First-principles data

With r²SCAN+rVV10, we obtain for K$_2$MnSbCl [P4/nmm] a largest atomic moment of 4.22 μB, a magnetisation of 0.00 T and a lead of parallel spins over the best other order of -306 meV per magnetic atom.
With r²SCAN+rVV10, we obtain for KNaNiP [P2$_1$/m] (remark: the magnetic order is undecided) a largest atomic moment of 0.19 μB, a magnetisation of 0.00 T, a size of the spin polarisation at Fermi level of 0.0 % and a lead of parallel spins over the best other order of -2.6 meV per magnetic atom.
With r2SCAN meta-GGA, we obtain for ScTaTcCo [F-43m] a largest atomic moment of 1.17 μB, a magnetisation of 0.00 T, a size of the spin polarisation at Fermi level of 0.0 % and a lead of parallel spins over the best other order of -52 meV per magnetic atom.
With r2SCAN meta-GGA, we obtain for Mg$_6$NiGe$_2$H$_6$ [P-3m1] (remark: the magnetic order is undecided) a largest atomic moment of 0.67 μB, a magnetisation of 0.00 T, a size of the spin polarisation at Fermi level of 0.0 % and a lead of parallel spins over the best other order of -3 meV per magnetic atom.